Computed values

LiAuH2 (R-3m), -1% uniaxial strain along [11-20]; LDA; E_strain 0.205 meV atom⁻¹; σ (uniaxial, tension positive) -0.507 GPa
HgTe (P42/mnm), +0.5% biaxial strain in the (001) plane; PBE0; E_strain 0.315 meV atom⁻¹; average in-plane stress (tensile positive) 0.271 GPa
lonsdaleite silicon, -0.5% axial strain in the [0001] direction; modified Tersoff (force field); E_strain 0.287 meV atom⁻¹; σ (uniaxial, tension positive) -0.920 GPa
Au2InAlS2Se2 (C2), -3% biaxial strain in the (010) plane; SevenNet-l3i5 (machine-learned potential); E_strain 9.710 meV atom⁻¹; average in-plane stress (tensile positive) -2.125 GPa
rhombohedral Mg2HgZn2Se5 (R3m), +1% axial strain in the [11-20] direction; PBEsol; E_strain 0.401 meV atom⁻¹; σ (uniaxial, tension positive) 0.512 GPa
cubic ordered Ga0.75Al0.25N (P-43m), +1.6% axial strain in the [001] direction; PBEsol; E_strain 1.426 meV atom⁻¹; σ (uniaxial, tension positive) 2.814 GPa
orthorhombic ordered Ge0.5Si0.5O2 (Cmmm), (001) plane strained biaxially by -2%; r2SCAN; E_strain 11.83 meV atom⁻¹; average in-plane stress (tensile positive) -10.94 GPa
tetragonal ordered Mg0.5Zn0.5S (I-42d), +2% axial strain in the [110] direction; PET-OMat-S (machine-learned potential); E_strain 1.743 meV atom⁻¹; σ (uniaxial, tension positive) 1.291 GPa
wurtzite BeO (P63mc), +3.6% shear strain between [11-20] and [0001]; Tersoff (force field); E_strain 4.895 meV atom⁻¹; stress in shear 5.818 GPa
tetragonal ordered Cs1.5Rb0.5Te (P-4m2), (001) plane strained biaxially by -1.5%; r²SCAN+D3(BJ); E_strain 1.434 meV atom⁻¹; average in-plane stress (tensile positive) -0.271 GPa
rhombohedral In4GaAs3Sb2 (R3m), (11-20) plane strained biaxially by +1%; PET-OMAD-S (machine-learned potential); E_strain 1.694 meV atom⁻¹; average in-plane stress (tensile positive) 0.903 GPa
zinc-blende GaAs (F-43m), +0.75% shear strain between [110] and [001]; Tersoff (force field); E_strain 0.156 meV atom⁻¹; stress in shear 0.285 GPa
niobium iron antimonide half-Heusler, (001) plane strained biaxially by -2%; r2SCAN; E_strain 17.89 meV atom⁻¹; average in-plane stress (tensile positive) -8.327 GPa
trigonal Al2B2P3As (P3m1), +1.5% shear deformation between [0001] and [11-20]; r2SCAN; E_strain 0.577 meV atom⁻¹; stress in shear 0.746 GPa
tetragonal YScIn2N4 (P4mm), -1% axial strain in the [001] direction; PBEsol; E_strain 0.928 meV atom⁻¹; σ (uniaxial, tension positive) -2.346 GPa
orthorhombic boron nitride (BN) (Fmm2), +3.6% shear deformation between [001] and [010]; rVV10; E_strain -0.118 meV atom⁻¹; stress in shear -0.117 GPa
rhombohedral La2SeF2Cl2 (R-3m), -2.4% axial strain in the [1-100] direction; rVV10; E_strain 4.020 meV atom⁻¹; σ (uniaxial, tension positive) -2.361 GPa
monoclinic LaHS2 (P21/m), uniaxial strain ∥ [100]: -3%, transverse dimensions constant; PBEsol; E_strain 5.803 meV atom⁻¹; σ (uniaxial, tension positive) -2.966 GPa
rhombohedral PtNi3O6 (R3), +3% biaxial strain in (0001), no Poisson relaxation; MACE-MPA-0 (machine-learned potential); E_strain 17.96 meV atom⁻¹; average in-plane stress (tensile positive) 8.837 GPa
double perovskite MgLa2GeO6, +3% axial strain in the [11-20] direction; PBEsol+D3(BJ); E_strain 6.621 meV atom⁻¹; σ (uniaxial, tension positive) 7.332 GPa
rhombohedral Sr3Ca3SnS8 (R-3m), -3% axial strain in the [11-20] direction; PBEsol; E_strain 5.164 meV atom⁻¹; σ (uniaxial, tension positive) -2.168 GPa
orthorhombic LaYPt2 (Amm2), (001) plane strained biaxially by +0.8%; MACE-MPA-0 (machine-learned potential); E_strain 1.079 meV atom⁻¹; average in-plane stress (tensile positive) 0.889 GPa
monoclinic In4BAs2PSb2 (Cm), (001) plane strained biaxially by -0.8%; r²SCAN+D3(BJ)-ATM; E_strain 1.178 meV atom⁻¹; average in-plane stress (tensile positive) -0.898 GPa
cubic barium disilicide, (111) plane strained biaxially by +2%; PBEsol; E_strain 7.724 meV atom⁻¹; average in-plane stress (tensile positive) 2.460 GPa
tetragonal ordered AlP0.75As0.25 (P-4m2), (001) plane strained biaxially by +2%; MACE-MPA-0 (machine-learned potential); E_strain 5.912 meV atom⁻¹; average in-plane stress (tensile positive) 2.197 GPa
Cd2HgZnSe3S (Pmm2), -2.4% biaxial strain in the (001) plane; SCAN+rVV10 (remark: doubtful: the cell isn't fully relaxed); E_strain 5.972 meV atom⁻¹; average in-plane stress (tensile positive) -1.392 GPa
rhombohedral CdGa4Bi4Te (R3m), (11-20) plane strained biaxially by +1.5%; PBEsol; E_strain 3.536 meV atom⁻¹; average in-plane stress (tensile positive) 1.111 GPa
orthorhombic CsCuSe (Cmcm), -1.2% axial strain in the [100] direction; LDA; E_strain 0.330 meV atom⁻¹; σ (uniaxial, tension positive) -0.260 GPa
tetragonal silicon carbide (SiC) (P42/mnm), (001) plane strained biaxially by +0.8%; r2SCAN; E_strain 2.045 meV atom⁻¹; average in-plane stress (tensile positive) 3.868 GPa
beta-InSe (P63/mmc), +1% uniaxial strain along [11-20]; r²SCAN+D4; E_strain 0.543 meV atom⁻¹; σ (uniaxial, tension positive) 0.571 GPa
O1-nickel dioxide, -0.8% axial strain in the [1-100] direction; r²SCAN+D3(BJ); E_strain 0.714 meV atom⁻¹; σ (uniaxial, tension positive) -2.910 GPa
cubic NaAg3ZrSe4 (P-43m), (111) plane strained biaxially by +1%; PBEsol; E_strain 0.555 meV atom⁻¹; average in-plane stress (tensile positive) 0.334 GPa